compound  symmetry  system  method  result
Zn2SnGeN4  Pc  -  PBEsol  formation enthalpy -0.18 eV/atom
CoRu  -  (001) film, about 12 Å thick, with Mn for the outermost Ru  optB88-vdW  net magnetization 0.73 Bohr magnetons per atom